We ran DFT (PBEsol) on Ti2WHfO8 [#6] (-1.5% uniaxial strain along [100]) and found that its cell volume per atom is 11.1 Å³ per atom.

When NiPtIrRu [#47] is calculated with vdW-DF-cx, the cell volume per atom is 13.4 Å³ per atom.

We ran r2SCAN meta-GGA on ZnCd2NiMg2 [#22] (+1% uniaxial strain along [100]) and found that its cell volume per atom is 17.8 Å³ per atom.

When GaIn3Se4 [#121] (+1% biaxial strain in the (001) plane) is calculated with DFT-LDA, the cell volume per atom is 24.9 Å³ per atom.

When AlZr2 [#140] (-0.8% biaxial strain in the (001) plane) is calculated with EAM (force field), the cell volume per atom is 21.3 Å³ per atom.

When ZrHfSrBaO6 [#216] (+2% biaxial strain in the (001) plane) is calculated with DFT (PBE), the cell volume per atom is 15.1 Å³ per atom.

We ran DFT-LDA on Ag3Cu3Sn2 [Pmm2] (-2% biaxial strain in the (001) plane) and found that its cell volume per atom is 15.4 Å³ per atom.

When SnGe2Se3 [#8] is calculated with DFT (PBE), the cell volume per atom is 25.4 Å³ per atom.

When Mo2Ru2CN3 [P3m1] is calculated with PET-MAD-S 1.6 (machine-learned potential), the cell volume per atom is 10.6 Å³ per atom.

We ran PET-MAD-S 1.6+D3(BJ) (machine-learned potential) on TiZrSr2O6 [#87] and found that its cell volume per atom is 12.8 Å³ per atom.

We ran DFT (PBEsol) on ZnCdSe2 [#8] and found that its cell volume per atom is 25.2 Å³ per atom.

When Pd6GeSi5 [#99] is calculated with SevenNet-l3i5 (machine-learned potential), the cell volume per atom is 15.0 Å³ per atom.